formula  symmetry  functional  result
ordered MnGe0.25Si0.75  R3  r2SCAN meta-GGA  calculated band gap 0.00 eV
W9Al  P4/m  r2SCAN meta-GGA  density 17.69 g/cm³; cohesive energy 7.49 eV/atom; states at Fermi level 0.563 per eV per atom
KBa3ZnTa3N8  P21/c  derived from HSE06, and from the study of doping limits (r2SCAN, against HSE06's band edges)  span between the two doping limits 0.03 eV
ReOs2Ir  Cmcm  r2SCAN meta-GGA  volume 14.2 Å³ per atom
TlIn7P8  F-43m  r2SCAN+rVV10  volume 25.7 Å³ per atom
Ba7S3F8  R-3m  HSE06 hybrid DFT  calculated least direct gap 4.65 eV
KBi3O5  Pc  r2SCAN meta-GGA  volume 18.6 Å³ per atom
Zn12Sn5Si7N24  C2  r2SCAN meta-GGA  calculated band gap with spin-orbit coupling 2.04 eV